DFT results

KTiO6I (space group P312) by DFT-PBEsol => average volume per atom 15.3 Å^3/atom
Fe4Co3Ni (space group Pmmm) by N12 => DOS within ~0.4 eV of EF 1.103 states/eV per atom, DOS spin polarization near EF -74.78 %, maximum local spin moment 2.682 μ_B
CdPbS2 (space group C2/m) by DFT-HSE06 => formation energy -0.59 eV/atom
PdIn6 (space group P4/mmm), neutral In vacancy (site 2 of 3), 28-atom cell, Pd-rich by DFT-HSE06 (remark: doubtful: it includes the strain energy of another functional's geometry) => E_form 0.21 eV
Y2FeNiGe4 (space group Amm2), (010) slab, 4.1 Å film by DFT-PBEsol (remark: doubtful: the cells may differ in a second way, such as a distortion that only some of them made, so their differences needn't come from the stated change) => surface energy γ 1.28 J m⁻²
Ca2MnSbO6 (space group C2/m) by DFT-PBEsol (remark: not the ground state) => maximum local spin moment 3.270 μ_B
VSbO5 (space group C2/c), neutral Va_V, 28-atom cell by DFT-r2SCAN => net spin magnetization integrated over the cell 3 μ_B, maximum local spin moment 0.831 μ_B
Sn2S3 (space group R-3) by r²SCAN+rVV10 => conduction-band effective mass 0.70 m_0
In3GaTeSe3 (space group Pm) by HSE06+D3 => average volume per atom 30.4 Å^3/atom
Mn3Pt2Ni5 (space group Pmmm) by MACE-MPA-0 (machine-learned potential) (remark: doubtful: it relaxed to a cell whose proportions differ from the given one's by over 8%) => average volume per atom 12.8 Å^3/atom
Sn3Si7 (space group Imm2) by DFT-PBEsol => DOS within ~0.4 eV of EF 0.133 states/eV per atom
Al6As5Sb (space group Pmm2), Zn_Al (site 1 of 4), 1 in 12 by DFT-r2SCAN => substitution energy 1.11 eV
TiCrAs (space group P-62m), neutral Cr_As (next to 3 Cr and 6 Ti), 27-atom cell by HSE12 => DOS within ~0.4 eV of EF 0.207 states/eV per atom
LaY2ScIn4 (space group R-3m), (10-10) slab, 7.6 Å film by DFT-HSE06 (remark: doubtful: it includes the strain energy of another functional's geometry) => surface energy γ 0.97 J m⁻²
TlHBr2, (100) film, about 7 Å thick (on the ordered crystal's own axes), with I for the outermost Br by DFT (LDA) => ionization potential (IP) 6.02 eV
NbIr2Cu (space group I4/mmm) by PET-OMAD-S (machine-learned potential) => formation energy -0.37 eV/atom